Calculated properties

HSE06 on r2SCAN geometries gives a Ga atom (bonded to 4 O at 1.83 to 1.88 Å) (the higher in coupling of 2 such) in amorphous In-Ga-Zn oxide (In:Ga:Zn = 2:2:1) (defect-free, quenched sample 1) (remark: such values missed their lab check; a learned potential made the glass) a C_Q(⁷¹Ga) of -12.4 MHz.
HSE06 on r2SCAN geometries gives a Ga atom (bonded to 4 O; to 5 O without the defect; 2.38 Å from the defect) at interstitial H (charge +1; as a hydroxyl; nearest metals Zn at 2.2 Å, Ga at 2.4 Å, Zn at 2.6 Å, Zn at 2.7 Å and In at 2.7 Å) in amorphous InGaZnO4 (cooled at 270 K/ps) (remark: such values missed their lab check; a learned potential made the glass; the sign means little, as η is near 1) a C_Q(⁷¹Ga) of 16.9 MHz.
DFT (r2SCAN) predicts that a Ga atom (bonded to 4 O; 2.83 Å from the defect) at interstitial H (charge -1; as a hydroxyl; nearest metals Zn at 2.5 Å, Zn at 2.6 Å, Zn at 2.7 Å, Ga at 2.8 Å and Ga at 2.8 Å) in amorphous In-Ga-Zn oxide (In:Ga:Zn = 1:3:6) (remark: such values missed their lab check; a learned potential made the glass; metals trap two of the electrons, and in HSE06 such forms are almost never as stable as charge +1) has a C_Q(⁷¹Ga) of 11.3 MHz and an asymmetry parameter η of the electric field gradient tensor of 0.68.
HSE06 on r2SCAN geometries gives a Ga atom (neighbours O at 1.84, 1.87 and 1.88 Å; H at 1.52 Å; nearest metal Zn at 2.94 Å; 1.52 Å from the defect) at an O vacancy holding one H (charge -1; as H on metal; the missing O was bonded to 3 Ga; nearest metals Ga at 1.5 Å, Ga at 1.7 Å, Ga at 2.1 Å, Ga at 3.2 Å and Ga at 3.4 Å) in Ga-Zn-O in the amorphous phase (Ga:Zn at. ratio 5:1) (remark: such values missed their lab check; a learned potential made the glass; metals trap two of the electrons, and in HSE06 such forms are almost never as stable as charge +1) a C_Q(⁷¹Ga) of -23.9 MHz and an asymmetry parameter η of the electric field gradient tensor of 0.53.
r2SCAN with semicore states predicts that a Ga atom (bonded to 5 O at 1.80 to 2.17 Å) in In-Ga-O in the amorphous phase (In:Ga at. ratio 1:2) (non-defective cell, melt-quench realization 1) (remark: such values missed their lab check; a learned potential made the glass) has a C_Q(⁷¹Ga) of -30.1 MHz.
HSE06 on r2SCAN geometries gives a Ga atom (bonded to 5 O; 2.44 Å from the defect) at interstitial H (charge -1; as H on metal; nearest metals Zn at 1.6 Å, Ga at 2.2 Å, Ga at 2.4 Å, Ga at 2.9 Å and Ga at 3.0 Å) in Ga-Zn-O in the amorphous phase (Ga:Zn at. ratio 1:1) (remark: such values missed their lab check; a learned potential made the glass; usually not the lowest form at this charge) a C_Q(⁷¹Ga) of 22.1 MHz.
DFT (r2SCAN) gives a Ga atom (bonded to 5 O; 3.18 Å from the defect) at an O vacancy holding one H (charge -1; as H on metal; the missing O was bonded to 1 Ga and 3 Zn; nearest metals Ga at 1.6 Å, Zn at 1.6 Å, Ga at 2.0 Å, Ga at 3.2 Å and Ga at 3.3 Å) in amorphous In-Ga-Zn oxide (In:Ga:Zn = 1:3:2) (remark: such values missed their lab check; a learned potential made the glass; it may ionize in a larger cell; metals trap two of the electrons, and in HSE06 such forms are almost never as stable as charge +1) a C_Q(⁷¹Ga) of 17.2 MHz and an asymmetry parameter η of the electric field gradient tensor of 0.86.
DFT (r2SCAN) predicts that a Ga atom (bonded to 5 O; 3.51 Å from the defect) at an O vacancy (charge 0; the missing O was bonded to 3 Ga; nearest metals Ga at 1.5 Å, Ga at 1.7 Å, Ga at 2.0 Å, Ga at 2.8 Å and Ga at 3.1 Å) in amorphous Ga2O3 (a-Ga2O3) (remark: such values missed their lab check; a learned potential made the glass) has a C_Q(⁷¹Ga) of 22.6 MHz and an asymmetry parameter η of the electric field gradient tensor of 0.46.
HSE06 on r2SCAN geometries gives a Ga atom (bonded to 4 O at 1.80 to 1.87 Å) (the higher in coupling of 2 such) in amorphous multicomponent oxide with In, Ga and Zn cations in a mole ratio of 1:4:1 (non-defective cell, melt-quench realization 2) (remark: such values missed their lab check; a learned potential made the glass) a C_Q(⁷¹Ga) of 17.4 MHz.
HSE06 on r2SCAN geometries predicts that a Ga atom (bonded to 4 O; 2.55 Å from the defect) at interstitial H (charge +1; as a hydroxyl; nearest metals Ga at 2.4 Å, Ga at 2.5 Å, In at 2.7 Å, Ga at 2.8 Å and Ga at 3.0 Å) in In-Ga-O in the amorphous phase (In:Ga at. ratio 1:5) (remark: such values missed their lab check; a learned potential made the glass) has a C_Q(⁷¹Ga) of 17.0 MHz.
r2SCAN with semicore states gives a Ga atom (bonded to 4 O at 1.82 to 1.86 Å) in amorphous multicomponent oxide with In, Ga and Zn cations in a mole ratio of 1:1:2 (non-defective cell, melt-quench realization 1) (remark: such values missed their lab check; a learned potential made the glass) a C_Q(⁷¹Ga) of 12.4 MHz.
DFT (r2SCAN) gives a Ga atom (bonded to 4 O at 1.81 to 1.89 Å) in In-Ga-O in the amorphous phase (In:Ga at. ratio 1:1) (non-defective cell, melt-quench realization 3) (remark: such values missed their lab check; a learned potential made the glass) a C_Q(⁷¹Ga) of -21.3 MHz and an asymmetry parameter η of the electric field gradient tensor of 0.40.